First-principles data

DFT-r2SCAN gives trigonal Li5Ni3Si4 (P-3m1, No. 164) a net magnetization of 0.00 Bohr magnetons per atom.
DFT-r2SCAN gives Li2GeWO6 (R3) a net magnetization of 0.00 Bohr magnetons per atom.
r2SCAN0 gives Cs2BaCaCl6 (Fm-3m) a net magnetization of 0.00 Bohr magnetons per atom.
DFT-r2SCAN gives rock salt scandium antimonide (Fm-3m, No. 225) a net magnetization of 0.00 Bohr magnetons per atom.
r2SCAN+U gives cubic K2MoTcO6 (Fm-3m, No. 225) a net magnetization of 0.00 Bohr magnetons per atom.
DFT-PBE gives tetragonal Rb2NpO4 (I4/mmm, No. 139) a net magnetization of 0.00 Bohr magnetons per atom.
DFT-r2SCAN gives hexagonal Lu3Ni3Al3H2 (P-62m, No. 189) a net magnetization of 0.00 Bohr magnetons per atom.
r2SCAN+U predicts that NaMnFeF7 (C2/c) has a net magnetization of 0.10 Bohr magnetons per atom.
DFT-PBE predicts that tetragonal Cs4Pd2Sn9 (I4, No. 79) has a net magnetization of 0.00 Bohr magnetons per atom.
DFT-PBE gives Ca2CuAlSi2 (Pmmn) a net magnetization of 0.00 Bohr magnetons per atom.
vdW-DF-cx gives tsumoite (bismuth monotelluride) a net magnetization of 0.00 Bohr magnetons per atom.
DFT-PBE predicts that KAu4Sn2 (I4/mcm) has a net magnetization of 0.00 Bohr magnetons per atom.
DFT-r2SCAN gives cubic LiRh2Si (Fm-3m, No. 225) a net magnetization of 0.00 Bohr magnetons per atom.
r2SCAN+rVV10 predicts that Ba3Ge4Se (P-43m) has a net magnetization of 0.00 Bohr magnetons per atom.
r2SCAN+D4 predicts that trigonal HfBBi (P-3m1, No. 164) has a net magnetization of 0.00 Bohr magnetons per atom.
DFT-PBE gives trigonal TmCuP2Se6 (P31c, No. 159) (remark: 4f moments left out) a net magnetization of 0.00 Bohr magnetons per atom.
DFT-r2SCAN predicts that cubic Ba2SnTe4 (Fd-3m, No. 227) has a net magnetization of 0.00 Bohr magnetons per atom.
r2SCAN+U+rVV10 gives monoclinic Bi2MnFeO6 (Pc, No. 7) a net magnetization of 0.00 Bohr magnetons per atom.
DFT-r2SCAN gives orthorhombic Sr4Fe4O11 (Pmmm, No. 47) (remark: the magnetic order is undecided) a net magnetization of 0.39 Bohr magnetons per atom.
DFT-r2SCAN gives orthorhombic SrMn2O4 (Cmmm, No. 65) a net magnetization of 0.00 Bohr magnetons per atom.
DFT-PBE gives monoclinic thallium tungstate (Tl2WO4) (C2, No. 5) a net magnetization of 0.00 Bohr magnetons per atom.
r2SCAN+rVV10 predicts that SrThSnTe4 (I212121) has a net magnetization of 0.00 Bohr magnetons per atom.
DFT-r2SCAN gives tetragonal ThMnAl (P4/nmm, No. 129) a net magnetization of 0.00 Bohr magnetons per atom.
r2SCAN+rVV10 gives monoclinic EuCl2·2H2O (C2/m, No. 12) (remark: the magnetic order is undecided) a net magnetization of 0.78 Bohr magnetons per atom.
r2SCAN+U gives orthorhombic AgVF7 (Cmcm, No. 63) a net magnetization of 0.00 Bohr magnetons per atom.
DFT-PBE predicts that cubic VFeRu2 (Fm-3m, No. 225) has a net magnetization of 1.10 Bohr magnetons per atom.
DFT-PBE predicts that Np3Pd2BiAs2 (R-3m) has a net magnetization of 1.50 Bohr magnetons per atom.
DFT-r2SCAN predicts that Zr2Cu (Cmce) has a net magnetization of 0.00 Bohr magnetons per atom.
DFT-r2SCAN predicts that tetragonal Co2OsPd2 (P4/mmm, No. 123) has a net magnetization of 0.50 Bohr magnetons per atom.
DFT-r2SCAN gives Na3TiCl6 (P21/c) a net magnetization of 0.10 Bohr magnetons per atom.
r2SCAN+rVV10 predicts that 1T-LiTiSe2 (remark: the magnetic order is undecided) has a net magnetization of 0.25 Bohr magnetons per atom.
DFT-r2SCAN gives hexagonal Na2MgSi (P63/mmc, No. 194) a net magnetization of 0.00 Bohr magnetons per atom.